Formula; Case; Functional; Remark; Result
thermal AB-cycle ALD of WSi2 (A = WOF4, B = SiH3CH3) on Si-terminated tetragonal WSi2(112); doses: 10 Pa for 2 s then 100 Pa for 10 s, with 5 s purges; a mean-field microkinetic model on rev-vdW-DF2 (worse than guessing on published processes); "this model missed its lab check; some by-products' volatility is assumed; saturation is unsure, as dense layers rebuild the surface; no growth of WSi2, with solid C favoured; that may be false, as this functional puts deposition too far uphill; not yet steady"; "net number of Si atoms deposited per unit area per cycle at 200 °C 0.00 atoms/nm²; net number of W atoms deposited per unit area per cycle at 200 °C 0.0054 atoms/nm²"
thermal ALD process for TaSi2 with TaF5 as the first precursor and SiH4 as the second reactant on Si-terminated TaSi2(10-12); doses: 10 Pa for 2 s then 100 Pa for 10 s, with 5 s purges; a mean-field microkinetic model on RPBE//rev-vdW-DF2 (worse than guessing on published processes); "this model missed its lab check; some by-products' volatility is assumed; saturation is unsure, as dense layers rebuild the surface; no growth of TaSi2; that may be false, as this functional puts deposition too far uphill"; "net number of Si atoms deposited per unit area per cycle at 400 °C 0.00 atoms/nm²; net number of Ta atoms deposited per unit area per cycle at 400 °C 0.00 atoms/nm²"